Computed values

Crystal & Space group & Theory & Electronic density of states near the Fermi level (within about 0.4 eV) [states/eV per atom] \\
\hline
Al₃B₄N₆As & R3m, No. 160 & vdW-DF-C09 & 0.055 \\